The 155Gd Mössbauer effect in Gd3InO6 [R-3] was studied in DFT (r2SCAN), where its Gd Mössbauer isomer shift with respect to a source in SmPd3 equals 0.49 mm/s, its Gd quadrupole coupling constant equals -6.48 mm/s, its EFG V_zz (Gd) equals -14.7 ×10²¹ V/m² and its asymmetry parameter of the electric field gradient at Gd equals 0.45.
Within r²SCAN+rVV10, the 155Gd Mössbauer effect in FrGdSe2 [R-3m] is found to have a Gd Mössbauer isomer shift with respect to a source in SmPd3 of 0.53 mm/s, a Gd quadrupole coupling constant of 1.68 mm/s, an EFG V_zz (Gd) of 3.83 ×10²¹ V/m² and an asymmetry parameter of the electric field gradient at Gd of 0.01.